Simulation summary

When fcc Al(111) with 8.1 C atoms per nm², deposited at random and annealed (mean of 2 samples, 111 Å² surface cell) is calculated with r2SCAN (remark: not checked against measurements), the k∥-conserving fraction of electron reflection is 0.21 and the interband reflection fraction for electrons is 0.10.